Calculated properties

formula; functional; net Bader charge on the adsorbate in the transition state [e]
the reaction W((CH3)3CN)2(N(CH3)2)2* → W(CH3C(CH2)(CH3)N)((CH3)3CN)(N(CH3)2)2* + H* on Si-terminated tetragonal WSi2(112); rev-vdW-DF2; -1.40